Relaxed structures from a DFT study of these cases:
- Ni in place of one Mo atom 1.2 Å below the Si-terminated hexagonal MoSi2(10-11) surface
- Ni in place of one Mo atom 1.7 Å below the Si-terminated hexagonal MoSi2(10-11) surface
- Ni in place of one Mo atom 2.4 Å below the Si-terminated hexagonal MoSi2(10-11) surface
- Ni in place of one Mo atom 4.6 Å below the Si-terminated hexagonal MoSi2(10-11) surface

They can include metastable forms, forms that only their symmetry keeps from distorting, and reference structures, such as a clean host or a free molecule. Many lattices were held, and may come from another functional. Learned potentials proposed many of the starting structures, and made any amorphous part.

A slab (17 Mo, 1 Ni and 40 Si atoms), relaxed in rev-vdW-DF2 with the first 18 atoms held:
58
Lattice="8.0505 0 0 -2.6412 8.8361 0 0 0 23.8" pbc="T T F"
Si 4.406 2.539 5.5
Si 6.859 3.272 5.518
Si 3.085 6.957 5.5
Si 5.538 7.69 5.518
Si 1.932 0.578 6.096
Si 0.611 4.996 6.096
Mo 4.406 0.114 6.648
Si 6.879 0.835 6.639
Mo 3.085 4.532 6.648
Si 5.559 5.253 6.639
Mo 0.622 2.592 7.217
Mo -0.699 7.01 7.217
Si 3.085 2.107 7.795
Mo 5.548 2.862 7.786
Si 1.764 6.525 7.795
Mo 4.228 7.28 7.786
Si 0.632 0.189 8.338
Si -0.689 4.607 8.338
Si 5.502 0.47 8.892
Si 1.75 4.178 8.866
Si 4.188 4.899 8.89
Si 0.431 8.585 8.872
Si 7.311 2.177 9.492
Si 5.991 6.606 9.508
Si 4.216 2.447 10.032
Si 2.897 6.853 10.041
Mo 1.734 1.715 10.077
Mo 0.408 6.14 10.073
Mo 5.985 4.218 10.622
Mo 4.663 8.621 10.609
Mo 4.192 0.047 11.186
Si 0.398 3.709 11.187
Mo 2.868 4.457 11.181
Si -0.907 8.135 11.228
Si 5.974 1.786 11.729
Si 4.657 6.222 11.786
Si 0.351 1.313 12.311
Si 2.88 2.094 12.336
Si -0.96 5.778 12.337
Si 1.528 6.532 12.365
Si 4.623 3.822 12.982
Si 3.305 8.249 13.017
Mo -0.956 3.309 13.384
Si 1.523 4.084 13.437
Mo -2.256 7.798 13.438
Si 0.156 8.489 13.564
Mo 4.613 1.391 14.051
Mo 3.329 5.794 14.07
Ni 1.484 1.843 14.284
Mo 0.175 6.001 14.534
Si 7.177 1.022 14.69
Si 5.762 5.161 14.858
Si 3.225 3.343 15.16
Si 1.916 7.798 15.188
Si 0.3 3.505 15.725
Si 5.907 2.933 15.816
Si 4.427 7.657 15.755
Si -1.354 7.211 15.952

A slab (17 Mo, 1 Ni and 40 Si atoms), relaxed in rev-vdW-DF2 with the first 18 atoms held:
58
Lattice="8.0505 0 0 -2.6412 8.8361 0 0 0 23.8" pbc="T T F"
Si 4.406 2.539 5.5
Si 6.859 3.272 5.518
Si 3.085 6.957 5.5
Si 5.538 7.69 5.518
Si 1.932 0.578 6.096
Si 0.611 4.996 6.096
Mo 4.406 0.114 6.648
Si 6.879 0.835 6.639
Mo 3.085 4.532 6.648
Si 5.559 5.253 6.639
Mo 0.622 2.592 7.217
Mo -0.699 7.01 7.217
Si 3.085 2.107 7.795
Mo 5.548 2.862 7.786
Si 1.764 6.525 7.795
Mo 4.228 7.28 7.786
Si 0.632 0.189 8.338
Si -0.689 4.607 8.338
Si 5.498 0.481 8.892
Si 1.746 4.172 8.878
Si 4.177 4.896 8.892
Si 0.426 8.592 8.873
Si 7.315 2.189 9.504
Si 5.994 6.608 9.497
Si 4.206 2.447 10.048
Si 2.88 6.861 10.04
Mo 1.734 1.718 10.084
Mo 0.403 6.132 10.063
Mo 5.974 4.21 10.605
Mo 4.662 8.631 10.613
Mo 4.189 0.035 11.171
Si 0.396 3.712 11.242
Mo 2.854 4.469 11.189
Si -0.908 8.125 11.237
Si 5.958 1.789 11.74
Si 4.667 6.2 11.695
Si 0.353 1.357 12.34
Si 2.812 2.097 12.402
Si -0.989 5.757 12.358
Si 1.462 6.493 12.366
Si 3.314 8.225 12.947
Si 4.545 3.867 13.098
Mo 7.018 3.351 13.393
Mo -2.3 7.732 13.38
Si 1.537 4.099 13.59
Si 0.181 8.464 13.597
Ni 3.296 5.889 13.711
Mo 4.675 1.327 14.021
Mo 0.177 6.073 14.543
Mo 1.426 1.684 14.577
Si 7.102 0.929 14.694
Si 5.859 5.363 14.928
Si 2.103 7.675 15.177
Si 3.37 3.094 15.356
Si 4.535 7.177 15.727
Si 5.794 2.991 15.802
Si 0.122 3.668 15.751
Si -1.221 8.101 15.769

A slab (17 Mo, 1 Ni and 40 Si atoms), relaxed in rev-vdW-DF2 with the first 18 atoms held:
58
Lattice="8.0505 0 0 -2.6412 8.8361 0 0 0 23.8" pbc="T T F"
Si 4.406 2.539 5.5
Si 6.859 3.272 5.518
Si 3.085 6.957 5.5
Si 5.538 7.69 5.518
Si 1.932 0.578 6.096
Si 0.611 4.996 6.096
Mo 4.406 0.114 6.648
Si 6.879 0.835 6.639
Mo 3.085 4.532 6.648
Si 5.559 5.253 6.639
Mo 0.622 2.592 7.217
Mo -0.699 7.01 7.217
Si 3.085 2.107 7.795
Mo 5.548 2.862 7.786
Si 1.764 6.525 7.795
Mo 4.228 7.28 7.786
Si 0.632 0.189 8.338
Si -0.689 4.607 8.338
Si 5.496 0.47 8.896
Si 1.751 4.178 8.857
Si 4.183 4.888 8.891
Si 0.424 8.59 8.869
Si 7.3 2.174 9.501
Si 5.983 6.606 9.511
Si 4.209 2.431 10.045
Si 2.891 6.861 10.046
Mo 1.72 1.713 10.071
Mo 0.401 6.13 10.068
Mo 4.657 8.633 10.639
Mo 5.984 4.191 10.676
Mo 4.188 0.034 11.18
Si 0.416 3.714 11.153
Mo 2.844 4.46 11.165
Si -0.907 8.117 11.217
Si 5.954 1.798 11.803
Si 4.656 6.173 11.761
Si 0.384 1.33 12.322
Si 2.837 2.106 12.36
Si -0.951 5.771 12.354
Si 1.522 6.512 12.382
Si 4.697 3.823 12.956
Si 3.318 8.264 12.99
Ni -0.787 3.334 13.214
Mo -2.286 7.734 13.392
Si 1.545 4.087 13.51
Si 0.2 8.492 13.513
Mo 4.681 1.404 14.019
Mo 3.386 5.778 14
Mo 1.463 1.674 14.5
Mo 0.166 6.061 14.532
Si 7.146 0.8 14.826
Si 5.773 5.603 15.047
Si 3.286 3.387 15.144
Si 1.991 7.724 15.145
Si 5.924 3.124 15.46
Si 0.182 3.646 15.578
Si -1.114 8.046 15.734
Si 4.477 7.466 15.864

A slab (17 Mo, 1 Ni and 40 Si atoms), relaxed in rev-vdW-DF2 with the first 18 atoms held:
58
Lattice="8.0505 0 0 -2.6412 8.8361 0 0 0 23.8" pbc="T T F"
Si 4.406 2.539 5.5
Si 6.859 3.272 5.518
Si 3.085 6.957 5.5
Si 5.538 7.69 5.518
Si 1.932 0.578 6.096
Si 0.611 4.996 6.096
Mo 4.406 0.114 6.648
Si 6.879 0.835 6.639
Mo 3.085 4.532 6.648
Si 5.559 5.253 6.639
Mo 0.622 2.592 7.217
Mo -0.699 7.01 7.217
Si 3.085 2.107 7.795
Mo 5.548 2.862 7.786
Si 1.764 6.525 7.795
Mo 4.228 7.28 7.786
Si 0.632 0.189 8.338
Si -0.689 4.607 8.338
Si 5.504 0.475 8.888
Si 1.739 4.151 8.885
Si 4.217 4.903 8.868
Si 0.432 8.603 8.858
Si 7.317 2.187 9.505
Si 6.007 6.606 9.503
Si 4.225 2.435 10.023
Si 2.879 6.874 10.032
Mo 1.743 1.754 10.067
Mo 0.427 6.117 10.095
Mo 5.963 4.218 10.612
Mo 4.655 8.623 10.613
Ni 2.955 4.401 10.993
Mo 4.19 0.053 11.171
Si 0.45 3.779 11.179
Si -0.913 8.133 11.223
Si 5.977 1.814 11.731
Si 4.602 6.161 11.785
Si 0.364 1.367 12.314
Si -0.96 5.79 12.338
Si 2.805 2.125 12.356
Si 1.492 6.562 12.41
Si 4.665 3.884 12.951
Si 3.314 8.268 13
Mo -0.923 3.372 13.347
Mo -2.298 7.768 13.375
Si 0.185 8.517 13.532
Si 1.485 4.113 13.661
Mo 4.65 1.436 13.979
Mo 3.358 5.833 14.021
Mo 1.472 1.69 14.52
Mo 0.149 6.124 14.566
Si 7.12 0.938 14.771
Si 5.808 5.41 14.808
Si 3.343 3.363 15.125
Si 1.973 7.836 15.155
Si 5.86 3.081 15.684
Si -1.174 8.082 15.743
Si 0.15 3.65 15.773
Si 4.514 7.504 15.755
